| compound | system | theory | remark | result |
|---|---|---|---|---|
| interstitial O near the interface of amorphous HfO2 on amorphous InGa3Zn2O8 | 1.0 Å into the amorphous InGa3Zn2O8 from interface 2, bonded to 1 Hf + 1 In + 2 O at charge +2, bonded to 2 Hf + 1 In at charge -2 | HSE06 hybrid DFT | one site in one model; the glass itself may hold the carrier; the defect moves or rebonds away from this site; not converged with the cell's size; this method missed its lab check | Et − Ev (0/-2), a-InGa3Zn2O8 2.16 eV; CTL (0/-2) depth below the a-InGa3Zn2O8 CBM 0.70 eV; Et − Ev (0/-2), a-HfO2 2.07 eV; CTL (0/-2) depth below the a-HfO2 CBM 3.48 eV |
| Cu on Ga's site near the interface of amorphous Al2O3 on amorphous InGa3Zn2O8 | 0.4 Å into the amorphous InGa3Zn2O8 from interface 1, at a site bonded to 4 O | TASK | one site in one model; one charge is only metastable; includes a wider rearrangement of the stack | Et − Ev (+1/0), a-InGa3Zn2O8 -1.34 eV |